HSE06 hybrid DFT predicts that C13H16O2 [#2] has a calculated least direct gap of 3.81 eV and a calculated band gap with spin-orbit coupling of 3.69 eV.
HSE06 hybrid DFT predicts that Zn2GeBr6 [C2/c] has a calculated least direct gap of 3.60 eV and a calculated band gap with spin-orbit coupling of 3.57 eV.